Q: What does transition-state theory on PBEsol with r2SCAN+rVV10's prefactor give for a single Co adatom on Au(1 ML, pseudomorphic)/Ru(0001) (remark: not checked against measurements; the added element's arrangement is assumed)?
A: The per-path rate constant for hopping in the lowest-barrier direction at 25 °C is 5.5e+10 s⁻¹ and the per-path rate constant for hopping in the lowest-barrier direction at 100 °C is 1.2e+11 s⁻¹.

Q: What does transition-state theory on r2SCAN+rVV10 give for a single N adatom on Au(100) (remark: this method missed its lab check on barriers)?
A: The per-path rate constant for hopping in the lowest-barrier direction at 25 °C is 2.8e+09 s⁻¹, the per-path rate constant for hopping in the lowest-barrier direction at 100 °C is 1.4e+10 s⁻¹, the per-path rate constant for hopping in the lowest-barrier direction at 250 °C is 8.7e+10 s⁻¹ and the per-path rate constant for hopping in the lowest-barrier direction at 400 °C is 2.4e+11 s⁻¹.

Q: What does transition-state theory on RPBE with r2SCAN+rVV10's prefactor give for a single Co adatom on Cu(111) with Ti in a quarter of its top layer (remark: not checked against measurements; the search for paths was incomplete; the adatom is metastable, as it's lower once it enters or rearranges the surface; functionals disagree on its spin; the added element's arrangement is assumed)?
A: The per-path rate constant for hopping in the lowest-barrier direction at 25 °C is 110000 s⁻¹, the per-path rate constant for hopping in the lowest-barrier direction at 100 °C is 3.3e+06 s⁻¹, the per-path rate constant for hopping in the lowest-barrier direction at 250 °C is 1.5e+08 s⁻¹ and the per-path rate constant for hopping in the lowest-barrier direction at 400 °C is 1.3e+09 s⁻¹.

Q: What does transition-state theory on PBEsol with r2SCAN+rVV10's prefactor give for an adsorbed Co monomer on compressively strained Al(111) (1.5%, biaxial) (remark: not checked against measurements; the adatom is metastable, as it's lower once it enters or rearranges the surface; functionals disagree on its spin; only a scale, as the barrier is under 3 kT)?
A: The per-path rate constant for hopping in the lowest-barrier direction at 25 °C is 4.4e+11 s⁻¹, the per-path rate constant for hopping in the lowest-barrier direction at 100 °C is 6.8e+11 s⁻¹, the per-path rate constant for hopping in the lowest-barrier direction at 250 °C is 1.1e+12 s⁻¹ and the per-path rate constant for hopping in the lowest-barrier direction at 400 °C is 1.5e+12 s⁻¹.